DFT-PBEsol predicts that Cd3SSe2 (P-3m1) (at 3 gigapascals) has a length of lattice vector a of 3.871 Å, a lattice parameter c of 9.504 Å, a calculated density of 7.099 g/cm³, a mean NN distance of 2.728 Å and an average nearest-neighbor distance at the 6-coordinate Cd site of 2.740 Å. DFT-PBEsol gives In2AlAs2Sb (P3m1) a length of lattice vector a of 4.307 Å, a lattice parameter c of 10.59 Å, a calculated density of 5.153 g/cm³ and a mean NN distance of 2.583 Å. rev-vdW-DF2 gives a sheet of GeSe a hole effective mass (harmonic mean over directions) of 0.205 m_e. DFT-PBEsol predicts that Hf3NbN4 (C2/m) ((010)-plane biaxial strain: +2.4%, cell clamped out of plane) has a calculated bandgap energy of 0.00 eV. DFT (LDA) gives Cd3ZnTe4 (P3m1) a hole effective mass (harmonic mean over directions) of 0.154 m_e. DFT-r2SCAN predicts that HfTa3Si4 (Pmmm) has a N(E) within ~0.2 eV of EF of 0.386 states/eV per atom. DFT-PBEsol predicts that SiGe (P6_3/mmc) (+1.2% strain applied along the [11-20] axis) has a frequency of the lowest Γ-point optical mode (negative values denote imaginary frequencies) of 58.52 cm^-1. r2SCAN+D3(BJ) gives HfSnSe2Te2 (Pm) (ε_biax = -1.2% in the (100) plane) a N(E) within ~0.2 eV of EF of 0.168 states/eV per atom, a strain energy of 2.994 meV atom⁻¹ and a ⟨σ∥⟩ (tension positive) of -1.356 GPa. DFT-PBE predicts that PbSiGe2 (P3m1) (at 3 gigapascals) has an electronic DOS g(EF) of 0.213 states/eV per atom and a ⟨vF⟩ of 4.419 10⁵ m/s. DFT-PBEsol predicts that Mn2FePtNi4 (Pmm2) (ε_biax = -3% in the (010) plane) has a N(E) within ~0.2 eV of EF of 1.163 states/eV per atom, a near-EF spin polarization of 17.05 %, a maximum spin magnetic moment on a single atom of 3.042 Bohr magnetons, a strain energy of 19.47 meV atom⁻¹ and a ⟨σ∥⟩ (tension positive) of -9.753 GPa. DFT-PBEsol gives wolframite-type ScNbO4 (P2/c) a mean atomic volume of 11.5 A^3/atom. PW91 gives Au4MgGe (P-6m2) a mean atomic volume of 18.3 A^3/atom. rev-vdW-DF2 gives Al3B3N5P (P3m1) a CBM effective mass of 0.11 m_e. GFN1-xTB (tight binding) gives WMo2S4Se2 (Cm) (-1.5% uniaxial strain along [010]) a hole effective mass (harmonic mean over directions) of 1.326 m_e. PET-OMat-S (machine-learned potential) gives NiSi (Pmmn) ([010] axis strained by +1.5%, remaining dimensions unchanged) a strain energy of 1.649 meV atom⁻¹ and a uniaxial stress σ (positive in tension) of 3.034 GPa. DFT-PBE gives Sr2TiZnO6 (P4/mmm) a mean atomic volume of 12.6 A^3/atom. AM05 predicts that CdZn5O6 (Cm) (ε_biax = +1.6% in the (100) plane) has a CBM effective mass of 0.12 m_e. optB88-vdW gives SrCaCd4Sb4 (C2/m) a N(E) within ~0.2 eV of EF of 0.029 states/eV per atom. PBE0@PBE predicts that Y2InGaO6 (P-6m2) has a calculated bandgap energy of 4.64 eV. HSE06@PBE predicts that GaN (R-3m) has a calculated bandgap energy of 1.74 eV. In experiments on GaN (wurtzite, P63mc), the band gap is 3.3 eV. DFT-r2SCAN gives TiCu (P6_3/mmc) a magnetic moment per atom of 0.59 μB/atom. BLYP gives YBiGa2O6 (R3) a mean atomic volume of 12.9 A^3/atom. GFN1-xTB (tight binding) predicts that NbW2MoS8 (Pmm2) (ε_biax = +2% in the (010) plane) has a mean atomic volume of 17.6 A^3/atom. DFT-r2SCAN predicts that K4ZnP2 (R-3m) (shear strain of +1.5% between the [0001] and [1-100] directions) has a calculated smallest direct gap of 1.404 eV.